DFT results

With DFT (r2SCAN), we obtain for a neutral iridium vacancy (VIr) in Zr-Ir-Cu-Al compound ZrIrCuAl in #216 (32-atom supercell) a mean density of states in a window of roughly ±0.4 eV centred on E_F of 0.554 states/eV per atom.

With BLYP, we obtain for HfZr2CrN4 in I-4m2 a mean density of states in a window of roughly ±0.4 eV centred on E_F of 0.397 states/eV per atom, a spin polarization near E_F of 25.74 % and a maximum spin magnetic moment on a single atom of 2.791 Bohr magnetons.

Calculations on VIr2Te4Se2 in #8 with DFT (r2SCAN) yield a total magnetic moment per atom of 0.22 Bohr magnetons per atom.

Calculations on a (110) thin film of Mn-Au-Cu compound MnAu8Cu2 (~8 Å thick, indexed on the ordered crystal's axes, outermost Au replaced by Pd) with DFT (r2SCAN) yield a calculated bandgap of 0.00 eV.

With DFT (PBEsol), we obtain for the Cr-Pd compound Cr3Pd in #223 a Hill-averaged Poisson ratio of 0.375, a longitudinal acoustic velocity (polycrystalline average) of 6.293 km/s, a transverse wave speed c_T in a polycrystalline solid of 2.816 km/s and a θ_D from elastic constants of 411.6 K.

Calculations on Ba4Bi2S in I4/mmm with hybrid DFT (HSE06) yield a volumetric mass density of 5.295 g/cm^3, a nearest-neighbor distance averaged over all atoms of 3.183 Å, an a of 5.830 Å, a unit cell dimension c of 18.44 Å and an average distance d_avg from Ba to the 2 nearest atoms of 3.149 Å.

With WC, we obtain for a neutral P vacancy (site 2 of 4) in In2GaP2As in Pm (24-atom cell, from the pure elements) (remark: doubtful: it includes the strain energy of another functional's geometry) a formation energy E_f of 2.46 eV.

With rVV10, we obtain for phosphorus substituting for sulfur (P(S)) (site 4 of 4) in VSn3S4Te4 in #156 (sublattice concentration 1/12) (remark: doubtful: the cells may differ in a second way, such as a distortion that only some of them made, so their differences needn't come from the stated change) a mean density of states in a window of roughly ±0.4 eV centred on E_F of 0.554 states/eV per atom, a spin polarization near E_F of 22.21 %, a total magnetic moment per cell of 3.566 Bohr magnetons and a maximum spin magnetic moment on a single atom of 1.366 Bohr magnetons.

With WC, we obtain for a (110)-oriented surface of In2AlAs3 (indium aluminum arsenide) in #20 (d_slab = 16.9 Å) a VBM depth below vacuum of 4.63 eV.

With HSEsol, we obtain for a (100)-oriented surface of MgMnSi (magnesium manganese silicide) in #129 (d_slab = 5.7 Å) a calculated bandgap of 0.00 eV.

With BEEF-vdW, we obtain for Pb substituting for Sb in Sr4SbTe3 in Pm-3m (1 in 4) a mean density of states in a window of roughly ±0.4 eV centred on E_F of 0.501 states/eV per atom.

With DFT (r2SCAN), we obtain for a neutral tin vacancy (VSn) (next to 2 Ca, 2 Mg and 8 Sn) in Ca-Mg-Sn compound CaMgSn6 in #123 (32-atom supercell) a mean density of states in a window of roughly ±0.4 eV centred on E_F of 0.441 states/eV per atom.